Computed values

crystal; space group; case; functional; remark; principal ⁹¹Zr hyperfine value (smallest in size) [MHz]; principal ⁹¹Zr hyperfine value (middle in size) [MHz]; principal ⁹¹Zr hyperfine value (largest in size) [MHz]
monoclinic ZrO2; P2_1/c, #14; substitutional Si on the Zr site paired with a vacant O site, charge +1, spin 1/2, on the O site with 3 Zr at a mean 2.09 Å, about C1 symmetry, nucleus: Zr with 6 O at 2.03 to 2.29 Å, with the most spin; HSE06; "hardly checked against measurements for such a metal; this charge is never the stable one; much of the isotropic part may be the PAW potential's error; the isotropic part is numerically unsure by about 3 MHz; the orbital term is left out, and may be large; the isotropic part lacks core polarization"; -98.1; -108; -151